When a neutral Al vacancy (V_Al) (next to 11 Al, 1 Cu, 1 Ir and 2 Pt) in orthorhombic IrPt2CuAl8 [C222, no. 21] (36-atom cell) is calculated with GGA-PBEsol, the average DOS within approximately ±0.4 eV of the Fermi level is 0.401 states/eV per atom.
We ran GFN1-xTB (tight binding) on Sb at the S position (Sb_S) (site 2 of 7) in monoclinic TaW3S7Se [Cm, no. 8] (1 in 14) and found that its average DOS within approximately ±0.4 eV of the Fermi level is 0.383 states/eV per atom.
When Cu at the Mg position (Cu_Mg) in orthorhombic Sr4Mg3 [Cmmm, no. 65] (1 in 12) is calculated with r²SCAN, the average DOS within approximately ±0.4 eV of the Fermi level is 0.979 states/eV per atom.
We ran GGA-PBEsol on Ti at the Nb position (Ti_Nb) in tetragonal NbPd3Zn2 [P4/mmm, no. 123] (1 in 4) and found that its average DOS within approximately ±0.4 eV of the Fermi level is 0.420 states/eV per atom.
When As at the Te position (As_Te) (site 2 of 3) in monoclinic TaTe2 [C2/m, no. 12] (1 in 18) is calculated with r²SCAN (remark: doubtful: the cells may differ in a second way, such as a distortion that only some of them made, so their differences needn't come from the stated change), the average DOS within approximately ±0.4 eV of the Fermi level is 0.371 states/eV per atom.
We ran GGA-PBEsol on cubic NbCoNiAl [F-43m, no. 216] and found that its average DOS within approximately ±0.4 eV of the Fermi level is 0.914 states/eV per atom, its spin polarisation of the electronic states near the Fermi level is -17.55 % and its maximum atom-resolved spin moment is 0.500 μB.
When trigonal AgAl5 [P3m1, no. 156] is calculated with r²SCAN, the average DOS within approximately ±0.4 eV of the Fermi level is 0.342 states/eV per atom.
When trigonal Y2Pd6In [P-3m1, no. 164] is calculated with HSE, the average DOS within approximately ±0.4 eV of the Fermi level is 0.289 states/eV per atom.
When rhombohedral Ag9Cu9Al17In [R3m, no. 160] is calculated with TM, the average DOS within approximately ±0.4 eV of the Fermi level is 0.303 states/eV per atom.
We ran r2SCAN+SOC on W at the Sc position (W_Sc) (8-fold site) in rhombohedral Sc4Pt3Ag [R-3m, no. 166] (1 in 16) and found that its average DOS within approximately ±0.4 eV of the Fermi level is 0.636 states/eV per atom.
We ran HISS on hexagonal PdCoGe [P-62m, no. 189] (remark: not the ground state) and found that its average DOS within approximately ±0.4 eV of the Fermi level is 0.284 states/eV per atom, its spin polarisation of the electronic states near the Fermi level is 6.35 % and its maximum atom-resolved spin moment is 1.962 μB.
When Y at the Sc position (Y_Sc) (next to 12 Al, 1 Hf and 3 Sc) in rhombohedral Sc3HfAl8 [R3m, no. 160] (1 in 12) is calculated with HSEsol, the average DOS within approximately ±0.4 eV of the Fermi level is 0.364 states/eV per atom.
We ran GGA-PBEsol on Cu at the Ni position (Cu_Ni) in cubic ZrFeNi4 [F-43m, no. 216] (1 in 16) and found that its average DOS within approximately ±0.4 eV of the Fermi level is 1.107 states/eV per atom, its spin polarisation of the electronic states near the Fermi level is -58.52 %, its cell spin magnetic moment is 14.38 μB and its maximum atom-resolved spin moment is 2.796 μB.
When Zn at the Al position (Zn_Al) in monoclinic Pt4Pd3Al [C2/m, no. 12] (1 in 4) is calculated with optB88-vdW, the average DOS within approximately ±0.4 eV of the Fermi level is 0.988 states/eV per atom.
When rhombohedral Ga4AlPSb4 [R3m, no. 160] is calculated with DFT-LDA, the average DOS within approximately ±0.4 eV of the Fermi level is 0.057 states/eV per atom.
When Ti at the Hf position (Ti_Hf) in tetragonal HfNi2B2 [I4/mmm, no. 139] (1 in 5) is calculated with HSE, the average DOS within approximately ±0.4 eV of the Fermi level is 0.361 states/eV per atom.